{"compound": "clean NiSi(010) (Pnma setting, b the shortest axis)", "system": "surface Ni atom (bonded to 5 Si, and to Cl and Nb of the adsorbate; 0.3 Å above the adsorbate-free surface's top heavy atom) beside reacted NbCl5 (split into Cl3Nb (on Ni and Si), Cl (on Si) and Cl (on Ni and Si)), coverage 0.89 × 10¹⁴ cm⁻²", "method": "r2SCAN ΔSCF on r2SCAN+rVV10 geometries", "remark": "its lab check passed, but had no case like this; the thin slab distorts; the surface is metastable, as it has a lower form; its calibration, in a metal, may not carry over; other products may be lower", "Ni 2p3/2 BE (vs. E_F, one-point calibration to experiment) [eV]": 852.80}